Computed values

1. Zn<sub>2</sub>SrSi<sub>2</sub> in P4/nmm, No. 129: r2SCAN reflectivity at 450 nm 55 %, reflectivity at 550 nm 48 %, reflectivity at 633 nm 43 %, reflectivity at 650 nm 42 %
2. EuCaNCl in R3m, No. 160: r2SCAN m<sub>e</sub>* 0.79 m0
3. Rh<sub>2</sub>Mg<sub>3</sub>Li in P-3m1, No. 164: r2SCAN mean atoms-in-molecules (AIM) charge on Li 0.83 e, mean atoms-in-molecules (AIM) charge on Mg 1.49 e, mean atoms-in-molecules (AIM) charge on Rh -2.65 e
4. BiPd<sub>6</sub>Ca<sub>2</sub>Sb in C2/m, No. 12: r2SCAN ⟨V<sub>Bader</sub>⟩(Ca) 13.7 Å^3, ⟨V<sub>Bader</sub>⟩(Pd) 20.7 Å^3, ⟨V<sub>Bader</sub>⟩(Bi) 26.3 Å^3, ⟨V<sub>Bader</sub>⟩(Sb) 23.7 Å^3